Calculations on Li₄MnPdO₆ in No. 5 with r²SCAN+U shifted to the HSE06 gap yield a refractive index at long wavelengths of 2.32, an electronic permittivity of 5.39, a refractive index at 589 nm of 2.44, a birefringence at long wavelengths of 0.184, a birefringence at 589 nm of 0.220 and a Abbe number of 14. With r²SCAN+rVV10 shifted to the HSE06 gap, we obtain for C₁₁H₁₀N₂O in No. 9 a refractive index at long wavelengths of 1.79, an electronic permittivity of 3.20, a refractive index at 589 nm of 1.83, a birefringence at long wavelengths of 0.316, a birefringence at 589 nm of 0.358 and a Abbe number of 25. Calculations on Cs4Ge(P2S6)2 in C2/c with r²SCAN+rVV10 shifted to the HSE06 gap yield a refractive index at long wavelengths of 2.09, an electronic permittivity of 4.37, a refractive index at 589 nm of 2.18, a birefringence at long wavelengths of 0.160, a birefringence at 589 nm of 0.187 and a Abbe number of 17. Calculations on K5La4Si4O16F in I-4 with r²SCAN shifted to the HSE06 gap yield a refractive index at long wavelengths of 1.72, an electronic permittivity of 2.97, a refractive index at 589 nm of 1.74, a birefringence at long wavelengths of 0.012, a birefringence at 589 nm of 0.012 and a Abbe number of 60. With r²SCAN+rVV10 shifted to the HSE06 gap, we obtain for Rb₃As₂Cl₉ in No. 164 a refractive index at long wavelengths of 2.04, an electronic permittivity of 4.17, a refractive index at 589 nm of 2.17, a birefringence at long wavelengths of 0.006, a birefringence at 589 nm of 0.008 and a Abbe number of 9.6. With r²SCAN+rVV10 shifted to the HSE06 gap, we obtain for Rb₃Ag₂CeCl₉ in No. 164 a refractive index at long wavelengths of 2.29, an electronic permittivity of 5.27, a refractive index at 589 nm of 1.29, a birefringence at long wavelengths of 0.133, a birefringence at 589 nm of 0.051 and an onset of direct absorption at 1 per μm of 1.33 eV. With r²SCAN shifted to the HSE06 gap, we obtain for AcAgO2 in P63/mmc a refractive index at long wavelengths of 2.00, an electronic permittivity of 3.99, a refractive index at 589 nm of 2.06, a birefringence at long wavelengths of 0.042, a birefringence at 589 nm of 0.059 and a Abbe number of 21. Calculations on Mn₃SnO₈ in No. 166 with r²SCAN+U shifted to the HSE06 gap yield a refractive index at long wavelengths of 2.27, an electronic permittivity of 5.13, a refractive index at 589 nm of 2.38, a birefringence at long wavelengths of 0.085, a birefringence at 589 nm of 0.108 and a Abbe number of 15. Calculations on Na₅Ni₆O₁₂ in No. 1 with r²SCAN+U shifted to the HSE06 gap yield a refractive index at long wavelengths of 2.34, an electronic permittivity of 5.47, a refractive index at 589 nm of 2.68, a birefringence at long wavelengths of 0.497, a birefringence at 589 nm of 0.658 and an onset of direct absorption at 1 per μm of 2.11 eV. Calculations on CrTi2O5 in P-1 with r²SCAN+U shifted to the HSE06 gap yield a refractive index at long wavelengths of 2.38, an electronic permittivity of 5.69, a refractive index at 589 nm of 2.49, a birefringence at long wavelengths of 0.140, a birefringence at 589 nm of 0.295 and an onset of direct absorption at 1 per μm of 1.72 eV. Calculations on La2HgO4 in C2/m with r²SCAN shifted to the HSE06 gap yield a refractive index at long wavelengths of 2.04, an electronic permittivity of 4.18, a refractive index at 589 nm of 2.10, a birefringence at long wavelengths of 0.135, a birefringence at 589 nm of 0.146 and a Abbe number of 29. With r²SCAN+rVV10 shifted to the HSE06 gap, we obtain for Ba2MgBiSb in Cmc21 a refractive index at long wavelengths of 3.10, an electronic permittivity of 9.60, a refractive index at 589 nm of 4.09, a birefringence at long wavelengths of 0.059, a birefringence at 589 nm of 0.250 and an onset of direct absorption at 1 per μm of 1.37 eV.